Crystal	System	Functional	Remark	Segregation energy from an interstitial site in bulk Si (negative if bound) [eV]
interstitial O at the Σ3 (111)[1-10] symmetric tilt grain boundary in diamond-cubic Si	most stable interstitial site, charge 0, one solute atom per 1.16 nm²	r²SCAN	not checked against measurements	-0.03